First-principles data

ZrPtNi4 (No. 216) (under 7.5 GPa pressure) was studied in PBEsol, where its average DOS within approximately ±0.2 eV of the Fermi level equals 1.018 states/eV per atom.
Within PBEsol, La2Y2Ge2O (No. 139) (keeping the La2Y2Sn2O lattice) (remark: doubtful: the average over energy may be far from the value at the Fermi level itself, and can even change the other way) is found to have an average DOS within approximately ±0.2 eV of the Fermi level of 1.087 states/eV per atom.
Ru3Pt2Ni (No. 123) ((100) plane strained biaxially by +1.5%) was studied in mBEEF, where its average DOS within approximately ±0.2 eV of the Fermi level equals 1.142 states/eV per atom, its elastic strain energy equals 9.584 meV per atom and its direction-averaged in-plane stress σ_ip (positive for tension) equals 7.471 GPa.
Cu2GeSiAs4 (No. 121) was studied in PBEsol, where its average DOS within approximately ±0.2 eV of the Fermi level equals 0.313 states/eV per atom, its Hill-averaged shear modulus G_H equals 29.06 GPa, its VRH Young's modulus equals 77.80 GPa, its elastic stiffness coefficient c11 equals 98.90 GPa, its elastic stiffness coefficient c12 equals 63.28 GPa and its elastic stiffness coefficient c13 equals 69.50 GPa.
Ti3S4Se2 (No. 156) was studied in LDA, where its average DOS within approximately ±0.2 eV of the Fermi level equals 0.242 states/eV per atom.
Within PBEsol, RuNiZnGa (No. 216) is found to have an average DOS within approximately ±0.2 eV of the Fermi level of 0.390 states/eV per atom, an average v_F of 5.312 10⁵ m/s, a Hill-averaged shear modulus G_H of 80.77 GPa, a VRH Young's modulus of 213.4 GPa, an elastic stiffness coefficient c11 of 267.6 GPa and an elastic stiffness coefficient c12 of 164.6 GPa.
Within MS-B86bl, Hf2S (P63/mmc) (-1.5% biaxial strain in the (0001) plane) (remark: doubtful) is found to have an average DOS within approximately ±0.2 eV of the Fermi level of 0.487 states/eV per atom.
Within HSE06, Nb4Ti3Mo2 (No. 164) (keeping the Nb4W3Mo2 lattice) is found to have an average DOS within approximately ±0.2 eV of the Fermi level of 1.117 states/eV per atom.